Computed values

DFT-r2SCAN predicts that LaRuSi [P4/nmm, No. 129] has a bulk modulus K of 70 GPa.